First-principles data

We ran PBEsol+DMFT on a (100) film of WRh2Cu (approximately 8 Å in thickness, {110}-oriented in the parent tetragonal frame, cobalt in place of the outermost copper) and found that its largest local d moment surviving at long times in the paramagnet is 1.096 Bohr magnetons, its maximum instantaneous local moment of a d shell is 1.716 Bohr magnetons and its quasiparticle mass renormalisation is 1.780.
We ran r2SCAN on Pt substituting for Pd (site 3 of 4) in CaMg2Pd9 (P4/mmm) (1 in 18) and found that its density of states N(E) averaged over approximately EF ± 0.4 eV is 0.769 states/eV per atom.
We ran HSE06 on the (100) surface of Rb2NbO3F (I4mm, No. 107) (4.0 Å thick film) and found that its average nearest-neighbor distance is 2.160 Å, its slab thickness d between the centres of the outermost atoms is 2.930 Å and its shortest nearest-neighbor distance is 1.775 Å.
We ran PBEsol on a neutral Li-site vacancy (site 1 of 3) in Li3RuO4 (P2/c, No. 13) (32-atom supercell) (remark: doubtful) and found that its M_tot per cell is 0.367 Bohr magnetons and its max. atomic spin moment ms is 1.354 Bohr magnetons.
When Y2Ir4Ge3Si (P-4m2, No. 115) is calculated with LDA, the density of states N(E) averaged over approximately EF ± 0.4 eV is 0.485 states/eV per atom.
When the (11-20) surface of MgLaNi2Ga2 (P-3m1, No. 164) (8.4 Å thick film) is calculated with HSE06, the work function is 3.78 eV.
When Mn substituting for Co in CuCoGaO4 (Imma, No. 74) (1 of 4 replaced) is calculated with PBEsol (remark: not the ground state), the ΔE_sub is -1.73 eV.
When Mg3CuAl3Ge2 (P-62m, No. 189) is calculated with PBEsol (remark: without LO-TO splitting), the maximum zone-center phonon frequency (no LO-TO splitting) is 326 1/cm.
When the (010) surface of CsInBr3 (P-1, No. 2) (15.0 Å thick film) is calculated with LDA, the electron affinity (EA) is 3.32 eV.
We ran HISS on a sheet of Pd2Te2SeS (P3m1) (1 layer) and found that its density of states N(E) averaged over approximately EF ± 0.2 eV is 0.232 states/eV per atom.
When S substituting for O (site 1 of 3) in ScMnO3 (P21/c, No. 14) (1 of 24 replaced) is calculated with LDA (remark: not the ground state), the M_tot per cell is 32 Bohr magnetons and the max. atomic spin moment ms is 3.861 Bohr magnetons.
When Si substituting for C (site 3 of 3) in TaNb5C6 (P-3m1, No. 164) (1 of 24 replaced) is calculated with r2SCAN+SOC (remark: doubtful: it includes the strain energy of another functional's geometry), the ΔE_sub is 3.27 eV.
When a neutral Ga-on-In antisite in a sheet of InGa3Se3S (32-atom cell) is calculated with HSEsol, the electron affinity (EA) is 3.82 eV.
We ran HSE06+BSE on Y3ScAl4O12 (Pm, No. 6) and found that its lowest direct exciton binding energy is 0.934 eV, its E_opt (first bright exciton) is 5.832 eV and its 589 nm refractive index with excitonic contributions included is 2.034.
When a neutral P-on-As antisite defect (next to 1 Ga and 3 In) in In2Ga2P3As (Pm, No. 6) (32-atom cell, μi = μi(pure element)) is calculated with HSE06, the energy of formation is -0.08 eV.
When CoSn (P63/mmc, No. 194) is calculated with HSE06 (remark: doubtful: it includes the strain energy of another functional's geometry), the E_form is 0.32 eV/atom. Experimentally, CoSn (P6/mmm) has a formation enthalpy of -7 kcal/mol (298 K).
We ran HSE06 on Cr substituting for Ga in Ti2GaN (P63/mmc, No. 194) (1 of 8 replaced) and found that its density of states N(E) averaged over approximately EF ± 0.4 eV is 0.306 states/eV per atom, its spin polarization around the Fermi energy is -3.01 %, its M_tot per cell is 3.03 Bohr magnetons and its max. atomic spin moment ms is 3.832 Bohr magnetons.
When the (100) surface of Rh7Al3 (C2/m, No. 12) (12.8 Å thick film) is calculated with PBEsol, the theoretical VBM–CBM gap is 0.00 eV.
We ran r2SCAN on Lu substituting for Sc in CaScZn4 (F-43m, No. 216) (1 of 4 replaced) and found that its density of states N(E) averaged over approximately EF ± 0.4 eV is 0.467 states/eV per atom.
We ran PBEsol on the (10-10) surface of Mn5Co (P-62m, No. 189) (14.7 Å thick film) and found that its E_surf is 3.64 J/m^2.
We ran AM05 on the (010) surface of gallium orthotantalate (Pna21, No. 33) (13.9 Å thick film) and found that its electron affinity (EA) is 4.59 eV.
We ran r2SCAN on LuScMn2Ru2Si4 (C222, No. 21) and found that its volume per atom is 15.6 Å³/atom.
When a neutral native Sc interstitial in Sc7NiI12 (R-3, No. 148) (40-atom cell, μi = μi(pure element)) is calculated with r2SCAN, the energy of formation is 1.24 eV.
We ran r2SCAN on Mg2CdHg4Te7 (Cm, No. 8) and found that its lattice parameter a is 8.025 Å, its lattice constant b is 4.633 Å and its c lattice constant is 26.47 Å.
We ran SOGGA11 on InSb2S4F (C2/m) and found that its hole effective mass mh* harmonically averaged over directions is 1.120 m_e.
We ran OFR2 on Sb substituting for Te (site 2 of 2) in Ag2Ga2SeTe3 (C2) (1 in 12) (remark: doubtful: it includes the strain energy of another functional's geometry) and found that its ΔE_sub is 1.10 eV.
When Au substituting for Ag in RbK2Ag3Sb2 (R-3m, No. 166) (1 of 12 replaced) is calculated with r2SCAN, the ΔE_sub is -0.39 eV.
When Sb substituting for Al in tetragonal Pt3Al (P4/mbm, No. 127) (1 of 8 replaced) is calculated with r2SCAN, the ΔE_sub is 2.21 eV.
We ran PBEsol on Ag2CdO4 (I41/a, No. 88) and found that its electron effective mass m* is 2.62 m_e.
We ran PBEsol on the (110) surface of VAu8 (I4/mmm) (12.3 Å film) (remark: not the ground state) and found that its work function is 5.01 eV.
We ran PBEsol on BaMgPdAl (R3m, No. 160) and found that its density of states N(E) averaged over approximately EF ± 0.4 eV is 0.758 states/eV per atom.
We ran optPBE-vdW on Zn4SSeTe2 (I-4, No. 82) and found that its theoretical widest gap in the density of states around EF is 1.290 eV and its theoretical electronic gap between occupied and empty levels is 1.290 eV.